1. amorphous 4:2:3 indium-gallium-zinc oxide, O atom (of a hydroxyl; neighbours Zn at 2.00 Å (which has 4 O), In at 2.13 Å (6 O), In at 2.22 Å (6 O); H at 1.026 Å; 1.03 Å from the defect) at interstitial H (charge +1; as a hydroxyl; nearest metals Zn at 2.2 Å, Zn at 2.6 Å, In at 2.6 Å, In at 2.7 Å and In at 2.8 Å): r2SCAN with a full core hole (remark: such values missed their lab check; a learned potential made the glass) shift of the onset of the O K-edge absorption (relative to the same atom without the defect) 1.92 eV, shift of the centroid of the O K-edge absorption (relative to the same atom without the defect) 1.29 eV
2. the aqueous cleavage of the Si-N bond of Si(NH2)F2-NH2 (a cluster model of silicon nitride) by water (helped by H3PO4), 3 further explicit waters, etchant at 1 mol/L, associative path: ωB97M-V/SMD//B3LYP-D4 (remark: this method missed its lab check; the change with temperature is unreliable; ωB97M-V's Si-N barriers are far below those from measured etch rates) Gibbs energy barrier at 80 °C (largest rise from the reactants or any minimum reached first) 61.0 kJ/mol, log10 of the Eyring rate per bond in s⁻¹ (80 °C, 1 mol/L of etchant) 3.8, Gibbs energy barrier at 160 °C (largest rise from the reactants or any minimum reached first) 60.2 kJ/mol, log10 of the Eyring rate per bond in s⁻¹ (160 °C, 1 mol/L of etchant) 5.7